Ho<sub>3</sub>O<sub>6</sub>Rh [R-3] | DFT (r2SCAN) | K<sub>0</sub>: 161 GPa
ScSiV [Immm] | r²SCAN+rVV10 | magnetic moment per atom: 0.11 μB per atom
Al<sub>16</sub>Pd<sub>7</sub>Zr<sub>6</sub> [Fm-3m] | DFT (r2SCAN) | elastic shear modulus: 91 GPa | modulus of elasticity in tension: 225 GPa
SiTa [Cmcm] | DFT (r2SCAN) | magnetic moment per atom: 0.00 μB per atom
Ag<sub>16</sub>HoIn<sub>15</sub>S<sub>16</sub>Se<sub>16</sub> [C2], (20-3) facet | DFT (r2SCAN) | surface energy σ: 0.40 J m-2
Au<sub>2</sub>Bi<sub>2</sub>Ca<sub>3</sub> [Cmmm] | HSE06 with spin-orbit coupling | calculated energy gap: 0.00 eV
cadmium cyanamide (CdCN<sub>2</sub>) [R-3m], (10-14) facet | r²SCAN+rVV10 | semilocal ionization energy: 5.61 eV | electron affinity at the semilocal level: 2.86 eV
Sc<sub>5</sub>Sn<sub>4</sub> [Pnma] | DFT (r2SCAN) | elastic shear modulus: 34 GPa | modulus of elasticity in tension: 88 GPa
4Hb-tantalum disulfide | r²SCAN+rVV10 (remark: the magnetic order is undecided) | magnetic moment per atom: 0.00 μB per atom
Cu<sub>2</sub>GeS<sub>2</sub>Te [Imm2] | r²SCAN+rVV10 | calculated density: 5.27 g cm⁻³ | decomposition energy ΔE<sub>d</sub> (compound minus competing phases): 25 meV/atom | E<sub>coh</sub>: 3.79 eV atom⁻¹
N<sub>3</sub>Y<sub>2</sub>Zr<sub>2</sub> [R-3m], (0001) facet, slab: large | RPBE | E<sub>ad</sub> of H using RPBE: -1.01 eV | OH adsorption energy (RPBE): -2.491 eV | energy of adsorption of H minus that of OH using the Hammer–Hansen–Nørskov revised PBE (RPBE) functional: 1.48 eV
CrB-type NiPr | DFT (r2SCAN) (remark: 4f levels left out) | calculated energy gap: 0.00 eV